First-principles data

compound; symmetry; case; theory; remark; result
bare Mo(110); -; "reaction MoO2Cl2 → MoOCl2* + O* at a full inhibitor layer of methanethiol (bound by MeSH → CH3S* + ½ H2; 7.8 per nm²), 1.54 nm² cell, gas at 10 Pa"; transition-state theory on optB88-vdW//r²SCAN+rVV10; "not checked against measurements; from a constrained structure, not a true saddle; the top may be a constrained point on the way into the layer; with estimated vibrations"; log10 of the reverse rate constant in s⁻¹ (400 °C) 5.9
the gas-phase silylation Ir(acac)(CO)2 + SiHCl3 → Ir(SiCl3)(CO)2 + Hacac; -; Hacac: acetylacetone (enol), acac: acetylacetonate; ωB97X-D3(BJ); -; "Ir-O distance (reacting bond in the first reactant) 2.04 Å; Ir-O Mayer bond order (reacting bond in the first reactant) 0.94; Hirshfeld charge on the Ir in the first reactant 0.09 e; H-Si distance (reacting bond in the second reactant) 1.47 Å; H-Si Mayer bond order (reacting bond in the second reactant) 0.94"
α-cristobalite SiO2(101) slab terminated by 4.9 single Si–OH groups per nm² of surface; -; "etch step (*O)2SnF2 + H2O(g) → (*O)SnF2(OH) + *OH (H2O breaking the Sn-O back bond; once the site has reacted with 1 HF; Sn in place of the reacting Si atom; the site also has a dative bond to *OH), periodic slab with a lateral area of 1.63 nm²"; rev-vdW-DF2//r²SCAN+rVV10; "r2SCAN+rVV10 missed its lab check on barriers; the saddle covers only part of the step"; "activation barrier (from the adsorbed state) 1.47 eV; transition-state energy (relative to the separated reactants) 0.49 eV; reverse barrier 0.75 eV"
polar orthorhombic (Pca21) Hf0.5Zr0.5O2 with La on 3.12% of the cation sites, Sc on 3.12% of the cation sites and compensating vacancies on 1.56% of the O sites; -; stress-free, one quasi-random Hf15Zr15LaScO63 cell, single domain, axis 1 the long one and 3 along the polarization as counted from fluorite; HSE06; not checked against measurements; "piezoelectric constant d33 -1.6 pm/V; piezoelectric constant d31 -3.6 pm/V; piezoelectric constant d32 -2.5 pm/V; piezoelectric constant d15 -3.9 pm/V; piezoelectric constant d24 5.8 pm/V; piezoelectric constant d33,f of a clamped film (along c) -3.40 pm/V"
bixbyite In2O3; Ia-3, #206; Fe_In defect, charge +1, spin 2, on the In site with 6 O at a mean 2.19 Å, about C2 symmetry, nucleus: In with 6 O at 2.12 to 2.29 Å, 3.33 Å from the atom with the most spin, mean of 2 alike; HSE06; the isotropic part lacks core polarization; "isotropic ¹¹⁵In hyperfine coupling a 15.5 MHz; axial ¹¹⁵In hyperfine coupling b (A∥ = a + 2b) 1.12 MHz"
amorphous oxide with a metal composition of In:Ga:Zn = 2:1:2; -; "Ga atom (bonded to 4 O; 3.70 Å from the defect) at interstitial H (charge -1; as H on metal; nearest metals Zn at 1.7 Å, In at 1.8 Å, In at 2.4 Å, In at 3.1 Å and Zn at 3.6 Å)"; LAK on r²SCAN geometries; "such values missed their lab check; a learned potential made the glass; usually not the lowest form at this charge"; quadrupole coupling C_Q of ⁷¹Ga -13.0 MHz
metathesis reaction NbBr5 + Si2H6 → NbHBr4 + SiH3SiH2Br in the gas phase; -; -; transition-state theory with Eckart tunneling on ωB97M-V//ωB97X-D3(BJ); not checked against measurements; "log10 of the rate constant in cm³ molecule⁻¹ s⁻¹ (100 °C, high-pressure limit) -23.1; log10 of the rate constant in cm³ molecule⁻¹ s⁻¹ (200 °C, high-pressure limit) -21.3; log10 of the rate constant in cm³ molecule⁻¹ s⁻¹ (300 °C, high-pressure limit) -20.2; log10 of the rate constant in cm³ molecule⁻¹ s⁻¹ (400 °C, high-pressure limit) -19.3"
amorphous phase of InGaZnO4 (270 K/ps quench); -; O atom (bonded to 3 In and 1 Ga at 1.87 to 2.33 Å), defect-free, melt-quenched sample 3; LAK on r²SCAN geometries; "such values missed their lab check; a learned potential made the glass"; quadrupole coupling C_Q of ¹⁷O 2.53 MHz
4H-SiC; P63mc; Si on C's site, on the quasi-cubic site of C, net spin 1 μB at charge +1 and 0 μB at charge 0; DD-r²SCAN; such values missed their lab check; "vertical emission energy if radiative (electron capture at charge +1) 2.70 eV; vertical photoionization energy (electron release from charge 0) 3.39 eV; vertical emission energy if radiative (hole capture at charge 0) 0.11 eV; vertical photoionization energy (hole release from charge +1) 0.80 eV"
*CNC(CH3)NC + *O → *CNC(CH2)NC + *OH on Ru(0001); -; -; r²SCAN+rVV10//rev-vdW-DF2; not checked against measurements; reaction energy (each species adsorbed separately) 0.64 eV
O-precovered Rh(111) (7.9 O per nm²) with adsorbed H2O; -; simulation cell of 1.01 nm² in the surface plane; rev-vdW-DF2; "this method missed its lab check on clean surfaces; the layer rearranges into a higher form than its reference, and a lower one may exist; the search may have missed a lower arrangement of the layer"; "adsorption energy (negative if bound) -0.44 eV; change in adsorption energy from the clean surface (positive if weaker) 0.06 eV"
CH2CH2OH* → CH2CHOH* + H* on Ir(111); -; -; r²SCAN+rVV10//rev-vdW-DF2; the same calculation in rev-vdW-DF2 missed its lab check; activation barrier from the adsorbed reactant 0.67 eV